Simulation summary

The reaction O-H* + Ru(tmm)(CO)3 → O-Ru(CO)3(tmm·H)* (Ru(tmm)(CO)3 = tricarbonyl(trimethylenemethane)ruthenium) at a full inhibitor layer of 2,2,6,6-tetramethyl-3,5-heptanedione (enol) (bound by Hthd + OH* → C11H19O2* + H2O; 1.4 per nm²) on amorphous SiO2 with 4.1 OH/nm² (1.45 nm² cell, gas at 10 Pa) was studied in transition-state theory on rev-vdW-DF2//r2SCAN+rVV10 (remark: not checked against measurements; an unconfirmed saddle; one patch of a glass that a learned potential made; the product can fall back, so it assumes a further step that takes 1 s; the reference layer relaxed to a lower form; the slab has a lower form; with estimated vibrations), where its log10(net TOF / s⁻¹) at 150 °C, without competing reactions equals -24.6, its log10(net TOF / s⁻¹) at 250 °C, without competing reactions equals -22.6 and its log10(net TOF / s⁻¹) at 350 °C, without competing reactions equals -21.3.
The reaction NH2* + MeSO3H → O3SMe* + NH3 (MeSO3H = methanesulfonic acid) on NH2/NH-terminated amorphous Si3N4 (4.3 NH2/nm², 4.3 NH/nm²) (1.16 nm² cell, gas at 10 Pa) was studied in transition-state theory on r2SCAN+rVV10 (remark: this method missed its lab check on sticking probabilities; its edge-sharing tetrahedra may be unusually reactive; one patch of a glass that a learned potential made; the slab has a lower form), where its log10(net TOF / s⁻¹) at 150 °C, without competing reactions equals 4.3, its log10(net TOF / s⁻¹) at 250 °C, without competing reactions equals 3.6, its log10(net TOF / s⁻¹) at 350 °C, without competing reactions equals 3.0 and its log10(net TOF / s⁻¹) at 450 °C, without competing reactions equals 2.4.
The reaction Ru(EtCp)2 → Ru(EtCp)* + EtCp* (Ru(EtCp)2 = bis(ethylcyclopentadienyl)ruthenium) at a full inhibitor layer of benzenethiol (bound by PhSH → C6H5S* + ½ H2; 5.4 per nm²), less one molecule per cell, on bare (111) face of copper (1.48 nm² cell, gas at 10 Pa) was studied in transition-state theory on optB88-vdW//r2SCAN+rVV10 (remark: not checked against measurements; a surface atom is drawn up, over an unknown barrier; from a constrained structure, not a true saddle; the final products' energy is unknown; with estimated vibrations), where its log10(net TOF / s⁻¹) at 150 °C, without competing reactions equals -33.0, its log10(net TOF / s⁻¹) at 250 °C, without competing reactions equals -26.8 and its log10(net TOF / s⁻¹) at 350 °C, without competing reactions equals -22.6.
Within transition-state theory on optB88-vdW//r2SCAN+rVV10, the reaction MoCl5 → MoCl4* + Cl* at a full inhibitor layer of ethanol (bound by EtOH → C2H5O* + ½ H2; 6.7 per nm²) on clean TiN(100) surface (1.78 nm² cell, gas at 10 Pa) (remark: not checked against measurements; a product has no bond to the surface, and might desorb; an unconfirmed saddle; each molecule is taken to wait as the bound ion; the adsorbed precursor is ionized, so this holds only at about one per cell; the product can fall back, so it assumes a further step that takes 1 s; with estimated vibrations) is found to have a log10(net TOF / s⁻¹) at 250 °C, without competing reactions of -2.8, a log10(net TOF / s⁻¹) at 400 °C, without competing reactions of -5.2 and a log10(net TOF / s⁻¹) at 550 °C, without competing reactions of -7.0.
The reaction MoCl5 → MoCl4* + Cl* at a full inhibitor layer of butyltrihydroxysilane (bound by Si(nBu)(OH)3 → SiC4H11O3* + ½ H2; 5.4 per nm²) on bare (110) face of tungsten (1.48 nm² cell, gas at 10 Pa) was studied in transition-state theory on rev-vdW-DF2//r2SCAN+rVV10 (remark: not checked against measurements; each molecule is taken to wait as the bound ion; from a constrained structure, not a true saddle; the adsorbed precursor is ionized, so this holds only at about one per cell; the final products' energy is unknown; the inhibitors move aside, over an unknown barrier; with estimated vibrations), where its log10(net TOF / s⁻¹) at 250 °C, without competing reactions equals -44.0, its log10(net TOF / s⁻¹) at 400 °C, without competing reactions equals -33.6 and its log10(net TOF / s⁻¹) at 550 °C, without competing reactions equals -27.8.
The reaction [C6H6N]* + Mo(NtBu)2(NMe2)2 → NMe2* + [C6H6N]Mo(NtBu)2(NMe2)* (Mo(NtBu)2(NMe2)2 = bis(tert-butylimido)bis(dimethylamido)molybdenum) at a full inhibitor layer of aniline (bound by aniline → C6H6N* + ½ H2; 2.6 per nm²), less one molecule per cell, on bare Mo(110) (1.54 nm² cell, gas at 10 Pa) was studied in transition-state theory on rev-vdW-DF2//r2SCAN+rVV10 (remark: not checked against measurements; an unconfirmed saddle; the product can fall back, so it assumes a further step that takes 1 s; with estimated vibrations), where its log10(net TOF / s⁻¹) at 150 °C, without competing reactions equals -0.9, its log10(net TOF / s⁻¹) at 250 °C, without competing reactions equals -4.5 and its log10(net TOF / s⁻¹) at 350 °C, without competing reactions equals -6.8.
The reaction Hf(NMe2)4 → Hf(NMe2)3* + NMe2* (Hf(NMe2)4 = tetrakis(dimethylamido)hafnium) at a full inhibitor layer of N,N-dimethylaniline (bound by PhNMe2 → C8H10N* + ½ H2; 1.9 per nm²) on bare (0001) face of ruthenium (1.57 nm² cell, gas at 10 Pa) was studied in transition-state theory on rev-vdW-DF2//r2SCAN+rVV10 (remark: not checked against measurements; from a constrained structure, not a true saddle; the inhibitors move aside, over an unknown barrier; the product can fall back, so it assumes a further step that takes 1 s; with estimated vibrations), where its log10(net TOF / s⁻¹) at 150 °C, without competing reactions equals -24.3, its log10(net TOF / s⁻¹) at 250 °C, without competing reactions equals -23.2 and its log10(net TOF / s⁻¹) at 350 °C, without competing reactions equals -22.7.
Within transition-state theory on ωB97M-V//r2SCAN+rVV10, the reaction O-H* + Ru(EtCp)2 → O-Ru(EtCp)* + EtCpH (Ru(EtCp)2 = bis(ethylcyclopentadienyl)ruthenium) at a full inhibitor layer of trimethoxy(propyl)silane (bound by Si(nPr)(OMe)3 + H* → SiC5H13O2* + CH4O; 2.3 per nm²) on hydroxylated m-ZrO2(-111) with 4.5 bridging OH/nm² (1.33 nm² cell, gas at 10 Pa) (remark: not checked against measurements; from a constrained structure, not a true saddle; the final products' energy is unknown; with estimated vibrations) is found to have a log10(net TOF / s⁻¹) at 150 °C, without competing reactions of -48.5, a log10(net TOF / s⁻¹) at 250 °C, without competing reactions of -39.6 and a log10(net TOF / s⁻¹) at 350 °C, without competing reactions of -33.5.
The reaction [C4H10O3P]* + Ru(tmm)(CO)3 → [C4H10O3P]Ru(tmm)(CO)2* + CO (Ru(tmm)(CO)3 = tricarbonyl(trimethylenemethane)ruthenium) at a full inhibitor layer of butylphosphonic acid (bound by BuPO3H2 + OH* → PC4H10O3* + H2O; 5.4 per nm²), less one molecule per cell, on amorphous Al2O3 with 7.2 OH/nm² (1.11 nm² cell, gas at 10 Pa) was studied in transition-state theory on optB88-vdW//r2SCAN+rVV10 (remark: not checked against measurements; one patch of a glass that a learned potential made; the reference layer relaxed to a lower form; the slab has a lower form; with estimated vibrations), where its log10(net TOF / s⁻¹) at 150 °C, without competing reactions equals -11.9, its log10(net TOF / s⁻¹) at 250 °C, without competing reactions equals -9.8 and its log10(net TOF / s⁻¹) at 350 °C, without competing reactions equals -8.4.
The reaction O-H* + Ru(tmm)(CO)3 → O-Ru(CO)3(tmm·H)* (Ru(tmm)(CO)3 = tricarbonyl(trimethylenemethane)ruthenium) at a full inhibitor layer of butylphosphonic acid (bound by BuPO3H2 + OH* → PC4H10O3* + H2O; 3.3 per nm²) on amorphous HfO2 with 6.7 OH per nm² (1.19 nm² cell, gas at 10 Pa) was studied in transition-state theory on ωB97M-V//r2SCAN+rVV10 (remark: not checked against measurements; a higher saddle may lie on the way; from a constrained structure, not a true saddle; one patch of a glass that a learned potential made; the product can fall back, so it assumes a further step that takes 1 s; with estimated vibrations), where its log10(net TOF / s⁻¹) at 150 °C, without competing reactions equals -27.4, its log10(net TOF / s⁻¹) at 250 °C, without competing reactions equals -22.5 and its log10(net TOF / s⁻¹) at 350 °C, without competing reactions equals -19.3.